Simulation summary

r²SCAN gives an In atom (bonded to 5 O; 2.73 Å from the defect) at an O vacancy holding one H (charge -1; as H on metal; the missing O was bonded to 1 In and 3 Zn; nearest metals In at 1.4 Å, Zn at 2.2 Å, Zn at 2.4 Å, Zn at 3.0 Å and In at 3.2 Å) in amorphous InGaZnO₄ (a-InGaZnO₄) (remark: not checked against measurements; a learned potential made the glass; metals trap two of the electrons, and in HSE06 such forms are almost never as stable as charge +1; includes a lasting rearrangement of the glass; without the cell's charged background, about 0.2 eV higher per unit of positive charge; with the core hole its sign may differ) an initial-state contribution to the In 1s binding energy shift from the average over In atoms in the defect-free film of -0.19 eV and an In 1s binding energy shift in the initial-state approximation, relative to the same atom without the defect of -0.11 eV.
PBEsol predicts that the band of the Al-F stretch of F bonded to Al (the higher in wavenumber of 2 such; one mode per cell) on amorphous Al₂O₃ surface with 7.2 fluorine atoms per square nanometer (simulation cell of 1.1 nm²) (remark: such values missed their lab check in r2SCAN+rVV10; one small patch, and a learned potential made the glass) has an ω_harm of 881 cm⁻¹.
rev-vdW-DF2//r2SCAN+rVV10 predicts that the reaction O-Hf(C5H5)(NMe2)2* + O3 → O-Hf(C5H5)(NMe2)(NMeCH2-OOOH)* (oxidant's insertion; following O-H* + HfCp(NMe2)3 → O-Hf(C5H5)(NMe2)2* + HNMe2; the grafted Hf is bonded to two O of the surface) on hydroxylated m-HfO₂(1̄11) with 2.3 terminal and 2.3 bridging OH groups per nm² (surface supercell of 1.31 nm²) (remark: not checked against measurements) has a product energy referenced to the separated reactants of -1.90 eV and a reaction energy at the most stable site found, from separated reactants to product of -2.18 eV.
HSE06 predicts that an O vacancy near the interface of amorphous SiO2 on amorphous InGaZnO4 (4.2 Å into the amorphous InGaZnO4 from interface 1, at a site bonded to 1 Ga + 2 In) (remark: one site in one model; the glass itself may hold the carrier; a nearby site is lower; a lower state of another sort isn't counted; not converged with the cell's size; a lower structure may be missing; this method missed its lab check) has a trap energy ET − EV for the +2/0 transition, with respect to the a-InGaZnO₄ valence band of 2.50 eV, an energy from the +2/0 transition level up to the amorphous InGaZnO₄ CBM of 0.12 eV, a trap energy ET − EV for the +2/0 transition, with respect to the a-SiO₂ valence band of 2.87 eV and an energy from the +2/0 transition level up to the amorphous SiO₂ CBM of 4.61 eV.
r2SCAN+rVV10 predicts that polar orthorhombic (Pca21) Hf0.75Zr0.25O2 with Ba on 3.12% of the cation sites and compensating vacancies on 1.56% of the O sites (stress-free, one quasi-random Hf23Zr8BaO63 cell) has an effective coordination number around O of 3.3 and an average bond distance of O to its bonded neighbors of 2.132 Å.
transition-state theory on rev-vdW-DF2//r2SCAN+rVV10 predicts that the reaction [C4H7O2]* + HfCl4 → Cl* + [C4H7O2]HfCl3 at a full inhibitor layer of butanoic acid (bound by nPrCOOH + OH* → C4H7O2* + H2O; 3.4 per nm²) on amorphous SiO₂ with 4.1 OH per 100 Å² of surface (1.45 nm² periodic slab, gas held at 10 Pa) (remark: not checked against measurements; an unconfirmed saddle; one patch of a glass that a learned potential made; the slab has a lower form; with estimated vibrations) has an Arrhenius activation energy Ea with the adsorbed state as initial state, T = 250 °C of 1.54 eV, a lg(k/s⁻¹) for the reaction starting from the adsorbed state, 250 °C of -1.7, a log10 kr (reverse reaction, kr in s⁻¹) at 250 °C of 1.3 and a log10 of the reaction probability at 250 °C of -6.5.
rev-vdW-DF2//r2SCAN+rVV10 predicts that fluorinated m-ZrO₂(1̄11) (18.0 F/nm²) with adsorbed HCl (coverage 0.75 × 10¹⁴ cm⁻², molecular state) (remark: not checked against measurements; the surface is metastable, as it has a lower form; a bond of the surface opens) has an E_ads (negative for stable adsorption) of -0.31 eV.
ωB97M-V//ωB97X-D3(BJ) gives the gas-phase dissociative ionization e⁻ + GeH(NMe2) → Ge(NMe2) + H⁺ + 2 e⁻ (remark: not checked against measurements) a thermochemical onset at 0 K of 16.39 eV.
rev-vdW-DF2 predicts that the band of the umbrella of SiH3 bonded to Ge (one mode per cell) at the reacting site after the step SiH4(g) → SiH3* + H* (at the two atoms of one dimer (bare Si and bare Ge)) on Si(001)-(2×1):H surface (termination intact outside the sites involved) (simulation cell of 2.4 nm²) (remark: not checked against measurements; the product may have lower forms) has an IR band intensity per simulation cell (electric field along the surface normal) of 130 km/mol.
r2SCAN+rVV10 predicts that SiH4 adsorbed on fluorinated bixbyite Y2O3(111), with 3.1 bridging F per nm² (coverage 0.52 per nm², intact) (remark: not checked against measurements) has an E_ads (negative for stable adsorption) of -0.67 eV.
PBEsol predicts that polar orthorhombic Hf₀.₅Zr₀.₅O₂ (space group 29) with cation-site Mg at 6.25% and compensating O vacancies on 3.12% of the O sublattice ((001) film, -2% biaxial strain, Hf₁₅Zr₁₅Mg₂O₆₂ SQS cell, single domain, axis 1 = long axis, axis 3 ∥ P (fluorite reference)) (remark: not checked against measurements) has a second-order elastic constant C11 of 372 GPa, a second-order elastic constant C22 of 386 GPa, a second-order elastic constant C33 of 404 GPa, a second-order elastic constant C23 of 149 GPa, a second-order elastic constant C13 of 117 GPa and a second-order elastic constant C12 of 181 GPa.
ωB97M-V with measured sublimation enthalpies and rev-vdW-DF2's formation energy of the solid gives the reaction 31/2 [NiCl2]2(g) + 55/4 SiH4(g) → Ni31Si12(s) + 7/4 SiCl4(g) + 55 HCl(g) (remark: this method missed its lab check) a ΔH(298 K) of reaction of -46.10 eV.